r²SCAN predicts that Pd2ScY (space group No. 123) has a resistivity times mean free path along worst axis of 8.90 ×10⁻¹⁶ Ω m².